Calculated properties

O vacancy with added H near the interface of orthorhombic Hf0.5Zr0.5O2(100) on amorphous SiO2, depth into orthorhombic Hf<sub>0.5</sub>Zr<sub>0.5</sub>O<sub>2</sub> from interface 1: 0.3 Å by hybrid DFT (HSE06) (remark: one site in one model; includes a wider rearrangement of the stack; this method missed its lab check) => E<sub>t</sub> − E<sub>V</sub> (+1/-1, o-Hf<sub>0.5</sub>Zr<sub>0.5</sub>O<sub>2</sub>) 4.27 eV